First-principles data

compound & system & method & remark & areal density of contacts from the film's N to the electrode's Rh [per nm²] & shortest length of contacts from the film's N to the electrode's Rh [Å] & mean length of contacts from the film's N to the electrode's Rh [Å] & areal density of contacts from the film's Al to the electrode's Rh [per nm²] & shortest length of contacts from the film's Al to the electrode's Rh [Å] & mean length of contacts from the film's Al to the electrode's Rh [Å] \\
\hline
Rh(111)/w-Al$_{0.86}$Sc$_{0.14}$N(0001)/Rh(111) capacitor in short circuit & 8 cation planes thick, ordered alloy with zigzag chains of the rarer cation, fcc Rh strained to fit the film, abrupt single-domain model, at the interface that the polarization points away from & r²SCAN+rVV10 & not checked against measurements & 14.8 & 2.11 & 2.19 & 19.7 & 2.65 & 2.93 \\